Calculated properties

With HSE06 ΔSCF, we obtain for a Ga atom (bonded to 4 N at 1.94 to 1.96 Å; 6.3 Å into the GaN from the interface) in a stack of SiO₂ on (11̄00)-oriented GaN (remark: atoms' shifts narrowly missed their lab check; one small model of the interface) a Ga 2p binding energy shift relative to the average inside the GaN layer of 0.00 eV.

With r²SCAN ΔSCF, we obtain for a Ga atom (neighbours O at 1.83, 1.83 and 1.85 Å; H at 1.69 Å; nearest metal Zn at 2.91 Å; 1.69 Å from the defect) at an O vacancy holding two H (charge +2; as one H on metal and a hydroxyl; the missing O was bonded to 1 Ga and 2 Zn; nearest metals Ga at 1.8 Å, Zn at 1.9 Å, Zn at 2.9 Å, Ga at 3.3 Å and Zn at 3.4 Å) in amorphous In-Ga-Zn oxide (In:Ga:Zn = 1:1:4) (remark: not checked against measurements; a learned potential made the glass; without the cell's charged background, about 0.2 eV higher per unit of positive charge) a gallium 2p core-level binding energy minus its mean value in the film without defects of 0.52 eV.